Simulation summary

GFN1-xTB (tight binding) gives CSi₁₁ (C2) a mean atomic volume of 20 Å^3/atom.
LAK predicts that Heusler MnCo₂Si (on the lattice of MnCo2Ge) has a near-Fermi-level density of states (DOS, window half-width ≈ 0.2 eV) of 0.304 states/eV per atom, an average electron speed at the Fermi level of 5.608 10⁵ m/s, a spin polarization near the Fermi level of 71.55 % and a largest atomic spin magnetic moment of 3.270 μ_B. In experiments on unstrained MnCo2Si (L21, Fm-3m), the ordered moment is 3.6 μB (for Mn).
LDA gives TaNbN (P4/nmm) (remark: doubtful: it includes the strain energy of another functional's geometry) a formation energy from the elements of -1.0 eV atom⁻¹.
PBE+rVV10L gives LuNaSSe (I41md) (+1.5% uniaxial strain along [110]) a calculated minimum direct energy gap of 1.922 eV.
LAK gives PdAuSn₆Bi₂ (P2) (remark: doubtful) a near-Fermi-level density of states (DOS, window half-width ≈ 0.2 eV) of 0.337 states/eV per atom.
LDA predicts that Cu₂ZnSnO₄ (P3̄m1) has a formation energy from the elements of -1.1 eV atom⁻¹.
GW (G0W0@PBE) gives Ga3AlN4 (P3m1) a calculated E_gap of 3.6 eV. Experiment gives Al0.25Ga0.75N (alloy, amorphous) an optical gap of 4.1 eV (film, from transmission cutoff near 300 nm, UV-visible transmission).
PET-OMAD-S (machine-learned potential) gives TiMoAl₄ (Amm2) a mean atomic volume of 15 Å^3/atom.
PET-MAD-S 1.6 (machine-learned potential) predicts that C₃GeSi₆ (R3m) has a mean atomic volume of 14 Å^3/atom.
PBEsol predicts that Cu₆SeS₅ (P3m1) has a near-Fermi-level density of states (DOS, window half-width ≈ 0.4 eV) of 0.307 states/eV per atom.
PBEsol gives LuHf₂Zr (Pmm2) a unit cell dimension a of 3.219 angstrom, a lattice constant b of 5.074 angstrom, a unit cell dimension c of 5.597 angstrom, a crystallographic density D_x of 11.32 g cm⁻³ and a mean nearest-neighbour (NN) spacing of 3.131 angstrom.
PBEsol predicts that klockmannite CuSe (+1.6% uniaxial strain along [0001]) has an average transverse strain of -0.208 %.
PBE gives alpha-FeSO₄ (+2.4% uniaxial strain along [100], other dimensions held) a mean nearest-neighbour (NN) spacing of 1.582 angstrom, a minimum first-shell distance around O of 1.487 angstrom and a longest O bond length in the first coordination shell of 1.512 angstrom.
PBE gives C₂SiN₄ (Cc) a mean C-site bond distance (CN = 4) of 1.568 angstrom.
MACE-MPA-0 (machine-learned potential) gives B1 SrTe (+1.6% biaxial strain in the (001) plane, other dimensions held) an E(ε) − E(0) of 5.257 meV atom⁻¹ and an average in-plane normal stress (+ tensile, − compressive) of 1.326 GPa.
MACE-MPA-0 (machine-learned potential) predicts that TaWC₂ (C2/m) has a formation energy from the elements of -0.2 eV atom⁻¹.